Computed values

BaIn6Ge2 in P4/mmm | r²SCAN | optical reflectivity R at 450 nm 73 % | optical reflectivity R at 550 nm 73 % | optical reflectivity R at 633 nm 74 % | optical reflectivity R at 650 nm 75 %